First-principles data

Formula  System  Theory  Remark  Mean bond length from Cr to oxo [Å]  Mean bond length from Cr to hydroxide [Å]  Mean number of hydrogen bonds donated to the outer waters  Mean number of hydrogen bonds accepted from the outer waters
[CrO2(OH)2] dissolved in water  tetrahedral, singlet  B3LYP-D4/C-PCM with 12 explicit outer waters  a species often fell apart among outer waters  1.574  1.727  2  3